{"formula": "polar Pca2₁ Hf₀.₅Zr₀.₅O₂ with cation-site V and anion-site N fractions of 12.5% and 6.25% respectively", "case": "zero stress, one Hf₁₄Zr₁₄V₄O₆₀N₄ special quasirandom structure (SQS)", "xc": "hybrid DFT (HSE06)", "remark": "not checked against measurements; the polar phase is strongly distorted", "direction-averaged optical permittivity": 4.77}
{"formula": "t-phase ZrO₂ (space group P42/nmc) with 37.5 cation% Sn", "case": "zero stress, one Zr₂₀Sn₁₂O₆₄ special quasirandom structure (SQS)", "xc": "DFT (r2SCAN)", "remark": "not checked against measurements", "direction-averaged optical permittivity": 4.75}
{"formula": "tetragonal (P42/nmc) HfO2 with Lu on 12.5% of the cation sites and Ta on 12.5% of the cation sites", "case": "stress-free, one quasi-random Hf24Lu4Ta4O64 cell", "xc": "r2SCAN+rVV10", "remark": "not checked against measurements; the tetragonal cell is distorted, and is tetragonal only on average", "direction-averaged optical permittivity": 4.78}
{"formula": "t-Hf₀.₇₅Zr₀.₂₅O₂:Sr (P42/nmc) with 3.12% Sr on the cation sublattice and 1.56% charge-compensating V_O on the O sublattice", "case": "zero stress, one Hf₂₃Zr₈SrO₆₃ special quasirandom structure (SQS)", "xc": "r2SCAN+rVV10", "remark": "not checked against measurements; the tetragonal cell is distorted, and is tetragonal only on average", "direction-averaged optical permittivity": 4.80}
{"formula": "t-ZrO₂:Nd (P42/nmc) with 18.8% Nd on the cation sublattice and 4.69% charge-compensating V_O on the O sublattice", "case": "zero stress, one Zr₂₆Nd₆O₆₁ special quasirandom structure (SQS)", "xc": "DFT (LDA)", "remark": "not checked against measurements; the tetragonal cell is distorted, and is tetragonal only on average; nearer to cubic than to tetragonal", "direction-averaged optical permittivity": 5.35}
{"formula": "polar Pca2₁ Hf₀.₅Zr₀.₅O₂ with cation-site fractions of 12.5% Gd and 12.5% Ta", "case": "zero stress, one Hf₁₂Zr₁₂Gd₄Ta₄O₆₄ special quasirandom structure (SQS)", "xc": "r2SCAN+rVV10", "remark": "not checked against measurements", "direction-averaged optical permittivity": 4.93}
{"formula": "polar orthorhombic (Pca21) HfO2 with Sc on 3.12% of the cation sites and Ta on 3.12% of the cation sites", "case": "stress-free, one quasi-random Hf30ScTaO64 cell", "xc": "DFT (r2SCAN)", "remark": "not checked against measurements", "direction-averaged optical permittivity": 4.74}
{"formula": "tetragonal (P42/nmc) ZrO2 with Sr on 3.12% of the cation sites and Mo on 3.12% of the cation sites", "case": "stress-free, one quasi-random Zr30SrMoO64 cell", "xc": "DFT (r2SCAN)", "remark": "not checked against measurements", "direction-averaged optical permittivity": 5.07}
{"formula": "t-phase HfO₂ (space group P42/nmc) with 25 cation% Ge", "case": "zero stress, one Hf₂₄Ge₈O₆₄ special quasirandom structure (SQS)", "xc": "r2SCAN+rVV10", "remark": "not checked against measurements; the tetragonal cell is distorted, and is tetragonal only on average; the cell is held, and may deform if free", "direction-averaged optical permittivity": 4.57}
{"formula": "monoclinic (P21/c) HfO2 with Al on 12.5% of the cation sites, Ce on 6.25% of the cation sites and compensating vacancies on 3.12% of the O sites", "case": "stress-free, one quasi-random Hf26Al4Ce2O62 cell", "xc": "DFT (LDA)", "remark": "not checked against measurements", "direction-averaged optical permittivity": 4.97}
{"formula": "t-phase HfO₂ (space group P42/nmc) with 9.38 cation% Ce", "case": "zero stress, one Hf₂₉Ce₃O₆₄ special quasirandom structure (SQS)", "xc": "DFT (LDA)", "remark": "not checked against measurements", "direction-averaged optical permittivity": 5.51}
{"formula": "La,Sc-codoped polar orthorhombic (Pca2_1) HfO₂ with La on 3.12% and Sc on 3.12% of the cation sites and compensating vacancies on 1.56% of the O sites", "case": "zero stress, one Hf₃₀LaScO₆₃ special quasirandom structure (SQS)", "xc": "DFT-PBEsol", "remark": "not checked against measurements", "direction-averaged optical permittivity": 5.12}
{"formula": "t-HfO₂:Yb (P42/nmc) with 18.8% Yb on the cation sublattice and 4.69% charge-compensating V_O on the O sublattice", "case": "zero stress, one Hf₂₆Yb₆O₆₁ special quasirandom structure (SQS)", "xc": "DFT-PBEsol", "remark": "not checked against measurements; the tetragonal cell is distorted, and is tetragonal only on average; nearer to cubic than to tetragonal", "direction-averaged optical permittivity": 4.98}
{"formula": "Al-doped m-Hf₀.₅Zr₀.₅O₂ (P21/c), 6.25 cat% Al, with 1.56% compensating O vacancies", "case": "zero stress, one Hf₁₅Zr₁₅Al₂O₆₃ special quasirandom structure (SQS)", "xc": "DFT (r2SCAN)", "remark": "not checked against measurements", "direction-averaged optical permittivity": 4.58}
{"formula": "Al,Ti-codoped polar orthorhombic (Pca2_1) ZrO₂ with Al on 12.5% and Ti on 6.25% of the cation sites and compensating vacancies on 3.12% of the O sites", "case": "zero stress, one Zr₂₆Al₄Ti₂O₆₂ special quasirandom structure (SQS)", "xc": "DFT (r2SCAN)", "remark": "not checked against measurements", "direction-averaged optical permittivity": 4.81}
{"formula": "HfO₂ with the monoclinic P21/c structure and 3.12% cationic substitution by Sn", "case": "zero stress, one Hf₃₁SnO₆₄ special quasirandom structure (SQS)", "xc": "DFT-PBEsol", "remark": "not checked against measurements", "direction-averaged optical permittivity": 4.95}